Simulation summary

With r2SCAN+rVV10, we obtain for RbInHfCl6 (P-31c) a Rb 4p PDOS per atom integrated over occupied states of 6.0, a centroid of the occupied Rb 4p PDOS (E_VBM = 0) of -9.66 eV, an In 5s PDOS per atom integrated over occupied states of 1.9, a centroid of the occupied In 5s PDOS (E_VBM = 0) of -1.86 eV, an In 5p PDOS per atom integrated over occupied states of 0.7 and a Hf 5d PDOS per atom integrated over occupied states of 2.4.